Simulation summary

Within r²SCAN, a neutral Mg vacancy in Ca2MgPd2 (Immm) (Mg-rich) is found to have a unrelaxed formation energy of 1.48 eV and a change of net moment of 0.0 μB.